Calculated properties

Q: What does r2SCAN+rVV10 give for tetragonal Hf0.5Zr0.5O2:Ca,Ta (P42/nmc, 3.12% Ca and 6.25% Ta relative to all cations) (stress-free, one quasi-random Zr15Hf14Ta2CaO64 cell) (remark: not checked against measurements; the tetragonal cell is distorted, and is tetragonal only on average)?
A: The polycrystalline bulk modulus in the Hill approximation is 225 GPa and the arithmetic mean of the Voigt and Reuss shear moduli is 74 GPa.

Q: What does r2SCAN+rVV10 give for monoclinic (P21/c) Hf0.5Zr0.5O2 with Gd on 6.25% of the cation sites, Ge on 3.12% of the cation sites and compensating vacancies on 1.56% of the O sites (stress-free, one quasi-random Zr15Hf14Gd2GeO63 cell) (remark: not checked against measurements)?
A: The polycrystalline bulk modulus in the Hill approximation is 174 GPa and the arithmetic mean of the Voigt and Reuss shear moduli is 89 GPa.

Task: estimate the r2SCAN+rVV10 result for polar orthorhombic (Pca21) Hf0.25Zr0.75O2 with Si on 6.25% of the cation sites (stress-free, one quasi-random Zr23Hf7Si2O64 cell) (remark: not checked against measurements; a more distorted form of the stress-free polar phase is lower; uncertain, as one strain is very soft).
Answer: polycrystalline bulk modulus in the Hill approximation 195 GPa and arithmetic mean of the Voigt and Reuss shear moduli 86 GPa